DFT results

Task: estimate the LDA result for PdAl2 [Fm-3m] (remark: doubtful).
Answer: average DOS within approximately ±0.4 eV of the Fermi level 0.333 states/eV per atom